First-principles data

monoclinic O₃SbSr (space group P2₁/c) was studied in r2SCAN, where its average Bader charge of Sr equals 1.63 e, its average Bader charge of Sb equals 2.49 e and its average Bader charge of O equals -1.37 e.

Sm2Cu2In (space group P4/mbm) was studied in r2SCAN, where its average Bader charge of Sm equals 1.38 e, its average Bader charge of Cu equals -0.99 e and its average Bader charge of In equals -0.77 e.

VCr3Pt12 (space group P4/mmm) was studied in r2SCAN, where its average Bader charge of V equals 1.43 e, its average Bader charge of Cr equals 1.18 e and its average Bader charge of Pt equals -0.41 e.

Within r2SCAN, orthorhombic PdZn₄ (space group Cmmm) is found to have an average Bader charge of Pd of -0.54 e and an average Bader charge of Zn of 0.13 e.

monoclinic GeNa₂NpTe₄ (space group P2/m) was studied in r2SCAN+rVV10, where its average Bader charge of Na equals 0.85 e, its average Bader charge of Np equals 1.69 e, its average Bader charge of Ge equals 0.54 e and its average Bader charge of Te equals -0.98 e.

orthorhombic Ag₆Al₆Sc (space group Immm) was studied in r2SCAN, where its average Bader charge of Sc equals 1.57 e, its average Bader charge of Ag equals -1.05 e and its average Bader charge of Al equals 0.79 e.

tetragonal GeNiTa₄ (space group I422) was studied in r2SCAN, where its average Bader charge of Ta equals 0.67 e, its average Bader charge of Ni equals -1.32 e and its average Bader charge of Ge equals -1.35 e.

Within r2SCAN, orthorhombic FOY (space group Pnma) is found to have an average Bader charge of Y of 2.30 e, an average Bader charge of O of -1.45 e and an average Bader charge of F of -0.85 e.

Within r2SCAN, YCo2GeB (space group I4mm) is found to have an average Bader charge of Y of 1.72 e, an average Bader charge of Co of -0.26 e, an average Bader charge of Ge of -0.59 e and an average Bader charge of B of -0.61 e.

HfSiTe (space group P4/nmm) was studied in r2SCAN+rVV10, where its average Bader charge of Hf equals 1.63 e, its average Bader charge of Si equals -0.69 e and its average Bader charge of Te equals -0.94 e.

Within r2SCAN+rVV10, C14H14N2O2S2 (space group P-1) is found to have an average Bader charge of C of 0.05 e, an average Bader charge of H of 0.12 e, an average Bader charge of O of -1.38 e, an average Bader charge of N of -1.36 e and an average Bader charge of S of 1.55 e.

cubic Ir₅PtS₈ (space group F4̄3m) was studied in r2SCAN, where its average Bader charge of Pt equals 0.14 e, its average Bader charge of Ir equals 0.53 e and its average Bader charge of S equals -0.35 e.

HfCo4Rh (space group F-43m) was studied in r2SCAN, where its average Bader charge of Hf equals 1.67 e, its average Bader charge of Co equals -0.23 e and its average Bader charge of Rh equals -0.73 e.

Within r2SCAN, rhombohedral F₆HgLi₂Zn (space group R3) is found to have an average Bader charge of Li of 0.92 e, an average Bader charge of Hg of 1.33 e, an average Bader charge of Zn of 1.51 e and an average Bader charge of F of -0.78 e.

Within r2SCAN, LuScO3 (space group P63/mmc) is found to have an average Bader charge of Lu of 2.23 e, an average Bader charge of Sc of 2.07 e and an average Bader charge of O of -1.43 e.

Ga5Bi (space group Cmmm) was studied in r2SCAN, where its average Bader charge of Ga equals 0.01 e and its average Bader charge of Bi equals -0.06 e.